Computed values

formula  symmetry  system  theory  remark  result
Fe1 Ni1 Si2  P2_1  interstitial hydrogen atom (H_i)  DFT-r2SCAN  -  E_bind (single H interstitial) -0.94 eV; effective volume of one added hydrogen atom 1.3 Å3; ΔM_tot of the cell on adding one H atom 0.00 μ_B
Si1 Tc2 W1  Fm-3m  interstitial hydrogen atom (H_i)  DFT-r2SCAN  -  E_bind (single H interstitial) -1.18 eV; effective volume of one added hydrogen atom 3.0 Å3
Bi1 Pt5 Y10  Aea2  interstitial hydrogen atom (H_i)  DFT-r2SCAN  -  E_bind (single H interstitial) 0.82 eV; effective volume of one added hydrogen atom 1.8 Å3; ΔM_tot of the cell on adding one H atom 0.13 μ_B
Li2ZnSnTe4  I-4  interstitial H  r2SCAN+rVV10  may include the filling of a band  E_bind (single H interstitial) -1.28 eV
Al2 O7 Si2  C2/c  interstitial hydrogen atom (H_i)  DFT-r2SCAN  -  E_bind (single H interstitial) -2.70 eV; effective volume of one added hydrogen atom 4.9 Å3; ΔM_tot of the cell on adding one H atom 1 μ_B
Ge1 Ni5 Pt2  Immm  interstitial hydrogen atom (H_i)  DFT-r2SCAN  in a cell of 8 atoms  E_bind (single H interstitial) -0.24 eV; effective volume of one added hydrogen atom 1.7 Å3
ordered Hf0.2Ti0.8N  I4/m  interstitial hydrogen atom (H_i)  DFT-r2SCAN  -  E_bind (single H interstitial) -2.20 eV; effective volume of one added hydrogen atom 2.9 Å3; ΔM_tot of the cell on adding one H atom 0.00 μ_B
C2 N4 Ta1 Ti5  Cmmm  interstitial hydrogen atom (H_i)  DFT-r2SCAN  -  E_bind (single H interstitial) -2.00 eV; effective volume of one added hydrogen atom 3.1 Å3; ΔM_tot of the cell on adding one H atom 0.00 μ_B
Be4 Pd1 Zn1  Pmma  interstitial hydrogen atom (H_i)  DFT-r2SCAN  in a cell of 24 atoms  E_bind (single H interstitial) -1.18 eV; effective volume of one added hydrogen atom 4.2 Å3
Be2AsN3  Cmc21  interstitial H  DFT-r2SCAN  -  E_bind (single H interstitial) -2.28 eV; effective volume of one added hydrogen atom 8.2 Å3; ΔM_tot of the cell on adding one H atom 1 μ_B
D019 Fe3Sn  -  interstitial hydrogen atom (H_i)  DFT-r2SCAN  -  E_bind (single H interstitial) -0.13 eV; effective volume of one added hydrogen atom 1.3 Å3; ΔM_tot of the cell on adding one H atom -0.30 μ_B; net moment loss −ΔM on addition of one H atom 0.30 μ_B
B20 PtAl  P213  interstitial H  DFT-r2SCAN  -  E_bind (single H interstitial) -1.21 eV; effective volume of one added hydrogen atom 4.2 Å3; ΔM_tot of the cell on adding one H atom 0.00 μ_B
Li1 Sc1 Te2  Fd-3m  interstitial hydrogen atom (H_i)  DFT-r2SCAN  -  E_bind (single H interstitial) -1.48 eV; effective volume of one added hydrogen atom 0.0 Å3; ΔM_tot of the cell on adding one H atom 0.00 μ_B
Mn3Fe7Ge6  P-62m  interstitial H  DFT-r2SCAN  -  E_bind (single H interstitial) -0.29 eV; effective volume of one added hydrogen atom -0.2 Å3; ΔM_tot of the cell on adding one H atom -0.84 μ_B; net moment loss −ΔM on addition of one H atom 0.84 μ_B
Au10 Hf5 In2 Zn3  I4/mmm  interstitial hydrogen atom (H_i)  DFT-r2SCAN  -  E_bind (single H interstitial) -0.66 eV; effective volume of one added hydrogen atom 4.0 Å3; ΔM_tot of the cell on adding one H atom 0.00 μ_B
C2 Mo1 Ti1  P6_3/mmc  interstitial hydrogen atom (H_i)  DFT-r2SCAN  -  E_bind (single H interstitial) -1.33 eV; effective volume of one added hydrogen atom 2.3 Å3; ΔM_tot of the cell on adding one H atom 0.00 μ_B
Ca1 In3  Pm-3m  interstitial hydrogen atom (H_i)  MS2  in a cell of 8 atoms  E_bind (single H interstitial) -0.44 eV; effective volume of one added hydrogen atom 7.0 Å3
B6 C1 Li1  Immm  interstitial hydrogen atom (H_i)  DFT-r2SCAN  -  E_bind (single H interstitial) -2.07 eV; effective volume of one added hydrogen atom 7.3 Å3; ΔM_tot of the cell on adding one H atom 1 μ_B
B39 Ge1 P40  P-4  interstitial hydrogen atom (H_i)  r2SCAN+rVV10  -  E_bind (single H interstitial) -2.10 eV; effective volume of one added hydrogen atom 7.5 Å3; ΔM_tot of the cell on adding one H atom 0.00 μ_B
TiAl2  I41/amd  interstitial H  OFR2  in a cell of 24 atoms  E_bind (single H interstitial) -0.25 eV; effective volume of one added hydrogen atom 1.7 Å3
Ga1 Ir3 Mo3  P6_3/m  interstitial hydrogen atom (H_i)  r2SCAN+rVV10  -  E_bind (single H interstitial) -0.46 eV; effective volume of one added hydrogen atom 2.5 Å3; ΔM_tot of the cell on adding one H atom 0.00 μ_B
La2PdGa  Amm2  interstitial H  DFT-r2SCAN  -  E_bind (single H interstitial) 0.91 eV; effective volume of one added hydrogen atom -0.3 Å3; ΔM_tot of the cell on adding one H atom 0.00 μ_B
C39 Ca5 Nb35  P4/m  interstitial hydrogen atom (H_i)  DFT (LDA)  -  E_bind (single H interstitial) 1.69 eV; effective volume of one added hydrogen atom 1.2 Å3; ΔM_tot of the cell on adding one H atom 0.87 μ_B
N4 Sc4 Zr1  C2/m  interstitial hydrogen atom (H_i)  revTPSS  in a cell of 18 atoms  E_bind (single H interstitial) 0.93 eV; effective volume of one added hydrogen atom -0.5 Å3
Sr3Pd4H12  Im-3m  interstitial H  DFT-r2SCAN  -  E_bind (single H interstitial) -0.65 eV; effective volume of one added hydrogen atom 7.6 Å3; ΔM_tot of the cell on adding one H atom 0.00 μ_B
Ge1 Mo1 Si5 W2  I4mm  interstitial hydrogen atom (H_i)  DFT-r2SCAN  in a cell of 36 atoms  E_bind (single H interstitial) -1.38 eV; effective volume of one added hydrogen atom 3.1 Å3
Ni2 Th1 Y2  Immm  interstitial hydrogen atom (H_i)  DFT-r2SCAN  -  E_bind (single H interstitial) 0.83 eV; effective volume of one added hydrogen atom 6.3 Å3; ΔM_tot of the cell on adding one H atom 0.82 μ_B
Al1 Pt4 Sc1  Cmcm  interstitial hydrogen atom (H_i)  DFT-r2SCAN  -  E_bind (single H interstitial) -0.40 eV; effective volume of one added hydrogen atom 3.3 Å3; ΔM_tot of the cell on adding one H atom 0.00 μ_B
Eu4ZrN4  C2/m  interstitial H  DFT-r2SCAN  -  E_bind (single H interstitial) 1.08 eV; effective volume of one added hydrogen atom -0.2 Å3; ΔM_tot of the cell on adding one H atom -1 μ_B
Ca1 Mg7 Sc1 Sn1  Amm2  interstitial hydrogen atom (H_i)  DFT-r2SCAN  -  E_bind (single H interstitial) 0.95 eV; effective volume of one added hydrogen atom -1.7 Å3; ΔM_tot of the cell on adding one H atom 0.52 μ_B
Sb1 Sc4 Te3  I4/mmm  interstitial hydrogen atom (H_i)  r2SCAN+rVV10  -  E_bind (single H interstitial) -0.19 eV; effective volume of one added hydrogen atom 4.1 Å3; ΔM_tot of the cell on adding one H atom 0.35 μ_B
Lu6Zr21C26  R-3m  interstitial H  DFT-r2SCAN  -  E_bind (single H interstitial) 1.39 eV; effective volume of one added hydrogen atom 0.0 Å3